Computed values

[rev-vdW-DF2] W18O49 (violet tungsten oxide) (P2/m): W spin moment = 0.00 μ_B
[r2SCANh] Td-tungsten ditelluride: W spin moment = 0.00 μ_B
[BLYP] Magnéli phase W10O29: W spin moment = 0.00 μ_B